RuCo₂Ni (P4/mmm), Oᵢ⁰ defect, 32-atom host supercell by r2SCAN -> largest shift of a host atom 0.159 Å
Te₆AsP₇ (Pm) by HSE06+D3(BJ) (remark: doubtful: it includes the strain energy of another functional's geometry) -> energy of formation 0.2 eV/atom